rhombohedral MgMn2F6 (0001) (R-3, No. 148) (10.1 Å film) was studied in r²SCAN, where its electron affinity equals 3.1 eV. Cd incorporated on the In sublattice in trigonal Mg6PtIn2 (P31m, No. 157) (1 in 12) was studied in mBEEF (remark: doubtful: it includes the strain energy of another functional's geometry), where its substitution energy equals 0.1 eV.